Computed values

[hybrid DFT (HSE06)] monoclinic ZrO2, complex formed by oxygen-site carbon and oxygen-site carbon, charge -1, spin 1/2, on the O site with 4 Zr at a mean 2.21 Å and the O site with 3 Zr at a mean 2.09 Å, about C1 symmetry, nucleus: Zr with 6 O at 2.03 to 2.51 Å and 1 C at 2.26 Å, 2.26 Å from the atom with the most spin (remark: this charge is never the stable one): net spin on the atom (in its Voronoi cell) = 0.094 electrons, net s spin on the atom (in its PAW sphere) = 0.005 electrons, net p spin on the atom (in its PAW sphere) = 0.001 electrons, net d spin on the atom (in its PAW sphere) = 0.062 electrons, net f spin on the atom (in its PAW sphere) = 0.001 electrons
[DFT (r2SCAN)] amorphous phase of In-Ga-Zn-O with 1:4:1 cation stoichiometry, O atom (bonded to 1 In, 1 Ga and 1 Zn; 2.86 Å from the defect) at an O vacancy holding one H (charge +1; as H on metal; the missing O was bonded to 1 In and 2 Ga; nearest metals Ga at 2.0 Å, In at 2.1 Å, Ga at 2.2 Å, Ga at 3.1 Å and In at 3.6 Å) (remark: not checked against measurements; a learned potential made the glass; without the cell's charged background, about 0.2 eV higher per unit of positive charge; with the core hole its sign may differ): initial-state O 1s binding-energy shift (relative to its element's mean in the defect-free film) = -0.38 eV, initial-state O 1s binding-energy shift (relative to the same atom without the defect) = 0.22 eV
[DFT (PBEsol)] a 6-atom Sb cluster on TiN(111), with a full layer of NH in the places of the next N, lowest form found, unreacted with the surface (remark: the same calculation in r2SCAN+rVV10 missed its lab check; the intact adatom is only metastable; an idealized termination): binding energy per atom against isolated adatoms (positive if bound) = 1.50 eV, energy to detach one atom as an isolated adatom = 1.87 eV
[DFT (r2SCAN)] amorphous In-Ga-Zn oxide (In:Ga:Zn = 3:1:1), In atom (bonded to 5 O; 3.88 Å from the defect) at an O vacancy (charge 0; the missing O was bonded to 2 In and 1 Ga; nearest metals In at 1.4 Å, Ga at 1.8 Å, In at 2.9 Å, In at 3.3 Å and Zn at 3.5 Å) (remark: such values missed their lab check, which had only other elements; a learned potential made the glass; includes a lasting rearrangement of the glass): quadrupole coupling C_Q of ¹¹⁵In = 306 MHz, field-gradient asymmetry η = 0.44
[DFT (r2SCAN)] amorphous phase of In-Ga-Zn-O with 1:2:1 cation stoichiometry, In atom (bonded to 4 O; to 6 O without the defect; 3.38 Å from the defect) at an O vacancy holding one H (charge +1; as H on metal; the missing O was bonded to 1 In and 2 Ga; nearest metals Ga at 1.8 Å, Ga at 2.2 Å, In at 3.3 Å, In at 3.4 Å and Ga at 3.5 Å) (remark: such values missed their lab check, which had only other elements; a learned potential made the glass): quadrupole coupling C_Q of ¹¹⁵In = -290 MHz, field-gradient asymmetry η = 0.32
[DFT (r2SCAN)] RhSi [Pnma, no. 62], vacancy-mediated migration of sodium, substitutional on the Si site, paired with a Si vacancy, b < a < c setting: Bader charge of Na (in the lowest state) = 0.79 e, magnetic moment of Na (in the lowest state) = 0 μB, relaxation volume (in the lowest state) = 1.2 Å³, shortest Na-Rh distance (in the lowest state) = 2.60 Å, shortest Na-Si distance (in the lowest state) = 3.05 Å
[DFT (r2SCAN)] amorphous phase of In-Ga-Zn-O with 3:1:2 cation stoichiometry, Zn atom (bonded to 5 O; 3.76 Å from the defect) at an O vacancy with one H 4.0 Å away (charge -1; as H on metal; the missing O was bonded to 2 In and 2 Zn; the metals nearest to the vacant site are In at 1.3 Å, In at 1.7 Å, In at 2.8 Å, Zn at 3.8 Å and Ga at 3.8 Å) (remark: not checked against measurements; a learned potential made the glass; metals trap two of the electrons, and in HSE06 such forms are almost never as stable as charge +1; without the cell's charged background, about 0.2 eV higher per unit of positive charge; with the core hole its sign may differ): initial-state Zn 1s binding-energy shift (relative to its element's mean in the defect-free film) = -0.59 eV, initial-state Zn 1s binding-energy shift (relative to the same atom without the defect) = -0.15 eV
[r2SCAN+rVV10] amorphous Si2N2O with 1.7 NH2, 3.4 OH and 3.4 NH per nm², reaction NH2* + MeOH → OMe* + NH3 (surface group's replacement), 1.18 nm² cell (remark: not checked against measurements; a more strongly bound state lies off this path; one patch of a glass that a learned potential made; the gas binds more strongly elsewhere, from where a barrier would be higher): adsorption energy before reaction (negative if bound) = -0.81 eV
[rev-vdW-DF2] Br adatom on Si-precovered (15.6 per nm²), Si-terminated NbSi2(10-12), surface cell area 1.53 nm² (remark: the surface itself rearranges; the layer rearranges into a lower form than its reference; an adsorbed state may be short-lived; the layer has a lower arrangement that the search missed; the layer is metastable): net Bader charge on the adsorbate = -0.65 e, work function change on adsorption = 0.04 eV, highest harmonic wavenumber of the adsorbate = 188 cm-1
[r2SCAN+rVV10] hydroxylated (-111) surface of monoclinic HfO2 with 2.3 terminal and 2.3 bridging OH groups per nm², O atom (in C10H14IrO4; bonded to C and Ir, and to Hf of the surface) of the adsorbed product of the step O-H* + Ir(acac)3 → O-Ir(acac)2* + Hacac, coverage 0.76 × 10¹⁴ cm⁻² (remark: the product may have lower forms): bond length O-C = 1.30 Å, bond length O-Ir = 2.04 Å, bond length O-Hf (to the surface) = 2.35 Å, height above the adsorbate-free surface's top heavy atom = 0.7 Å
[ωB97M-V//r2SCAN+rVV10] otherwise unpassivated InP(110) surface, reaction Ga(C2H5)2* → GaC2H5* + H* + C2H4(g) (β-hydride elimination; the group's β H atom goes to a surface In atom that is bonded to its site) at two bonded surface atoms (In-H and P-Ga(C2H5)2), 1.47 nm² surface cell (remark: not checked against measurements): activation barrier (largest rise from a minimum to a saddle) = 1.95 eV, reverse barrier (from the adsorbed products) = 0.29 eV, overall barrier (largest rise from any state to a later one, desorption included) = 2.02 eV
[hybrid DFT (HSE06)] orthorhombic Hf0.5Zr0.5O2(100) slab supported on non-crystalline SiO2, O atom (bonded to 1 Zr at 2.05 Å, 2 Hf at 2.08 to 2.20 Å and 1 La at 2.73 Å; bonded to the added La; 2.8 Å into the orthorhombic Hf0.5Zr0.5O2 from the interface) at an O vacancy with 2 La in place of Zr and Hf beside it (charge 0; 0.8 Å into the orthorhombic Hf0.5Zr0.5O2 from the interface) in a stack (remark: one small model of the interface; the alloy is an ordered stand-in): intrinsic-atomic-orbital (IAO) charge of O (ground state) = -0.75 e
[harmonic transition-state theory on r2SCAN+rVV10//rev-vdW-DF2] cyclo[C(CH2CO)CHCHCHCH]* + * → cyclo[C(CH2C)CHCHCHCH]* + O* over Ir(100) (remark: the same calculation in rev-vdW-DF2 missed its lab check on barriers): log10 of the forward rate constant in s⁻¹ (200 °C) = 4.0, log10 of the forward rate constant in s⁻¹ (300 °C) = 5.5, log10 of the forward rate constant in s⁻¹ (400 °C) = 6.6, log10 of the backward rate constant in s⁻¹ (300 °C, per site at unit coverages) = 4.8
[PBE0-D3(BJ)/SMD//B3LYP-D4] Ge–Si oxidation by HO2⁻(aq) in SiGe modeled as the Ge(OH)2F-SiH3 cluster, stepwise oxidative pathway, 1 M etchant, 3 added explicit waters (remark: this method missed its lab check; no saddle was found, so a constrained structure stands in for it): Gibbs energy of the first transition state relative to the separated reactants (Ge-O forms, 25 °C) = 8.9 kJ/mol
[RPBE] diffusion of the pair of substitutional Ti and a vacancy on Rh sites along the Σ3 (111)[1-10] symmetric tilt grain boundary in CsCl-type RhAl (remark: not checked against measurements; not relaxed in its magnetic state): segregation energy from the same defect in bulk RhAl (negative if bound) = -1.57 eV
[HSE06 on r2SCAN geometries] amorphous In-Ga oxide (In:Ga = 1:5), Ga atom (bonded to 4 O; 2.71 Å from the defect) at an O vacancy (charge +2; the missing O was bonded to 1 In and 2 Ga; nearest metals Ga at 2.2 Å, In at 2.3 Å, Ga at 2.7 Å, Ga at 2.9 Å and Ga at 3.3 Å) (remark: such values missed their lab check; a learned potential made the glass): quadrupole coupling C_Q of ⁷¹Ga = 20.8 MHz